First-principles data

## bismuth oxytelluride (Bi2O2Te) (space group I4/mmm, No. 139), +0.8% isotropic strain within the (110) plane
MACE-MPA-0 (machine-learned potential) results
volume per atom: 20.8 Å^3/atom